{"formula": "bare Pnma-NiSi(010) (shortest cell edge along b)", "case": "Ti atom (in Cl3Ti; bonded to 3 Cl, and to 3 Si and 4 Ni of the surface) of reacted TiCl4 (split into Cl3Ti (on Ni and Si) and Cl (on Si)), coverage = 0.89/nm2", "xc": "r2SCAN+rVV10", "remark": "the thin slab distorts; the surface is metastable, as it has a lower form; other products may be lower", "shortest Ti–Cl bond length [angstrom]": 2.32, "largest bonded Ti–Cl distance [angstrom]": 2.56, "d_min(Ti_ads–Si_surf) [angstrom]": 2.52, "longest Ti–Si bond length to the surface [angstrom]": 2.87, "d_min(Ti_ads–Ni_surf) [angstrom]": 2.70, "longest Ti–Ni bond length to the surface [angstrom]": 2.86}